AuAgCo₂In₂ in P3m1; OFR2; density of electronic states g(E) within roughly 0.2 eV on either side of the Fermi level: 0.765 states/eV per atom; spin polarization near EF: -53.48 %; maximum atom-resolved spin moment: 1.550 μ_B
DyPd₅Ge₂ in Immm; DFT (PBEsol); density of electronic states g(E) within roughly 0.2 eV on either side of the Fermi level: 1.245 states/eV per atom; spin polarization near EF: -72.85 %; maximum atom-resolved spin moment: 4.566 μ_B
Nb₅Ag₃ in Cmm2; vdW-DF2; density of electronic states g(E) within roughly 0.2 eV on either side of the Fermi level: 0.838 states/eV per atom
Nb2RuCo3 in R-3m; WC; density of electronic states g(E) within roughly 0.2 eV on either side of the Fermi level: 1.519 states/eV per atom
Ag₂Al₅ in C2/m; DFT-LDA; density of electronic states g(E) within roughly 0.2 eV on either side of the Fermi level: 0.374 states/eV per atom
Ta₂CrRu in Fm3̄m; DFT-LDA; density of electronic states g(E) within roughly 0.2 eV on either side of the Fermi level: 0.334 states/eV per atom; ⟨vF⟩: 4.737 10⁵ m/s
HfTi₂Te₆ in P3̄1m; TM (remark: doubtful: the average over energy may be far from the value at the Fermi level itself, and can even change the other way); density of electronic states g(E) within roughly 0.2 eV on either side of the Fermi level: 0.439 states/eV per atom
NiSe₂ in R3̄m, fixed NiS₂ cell; HSE06+D3(BJ) (remark: doubtful: it relaxed to a cell whose proportions differ from the given one's by over 8%); density of electronic states g(E) within roughly 0.2 eV on either side of the Fermi level: 0.433 states/eV per atom; ⟨vF⟩: 4.996 10⁵ m/s